First-principles data

At the DFT-r2SCAN level, H diffusion along the Σ3 (110) twist grain boundary in bcc Mo (remark: this method missed its lab check) shows an E_segr vs the solute in its ground-state site in bulk Mo (<0 = bound) of -0.56 eV.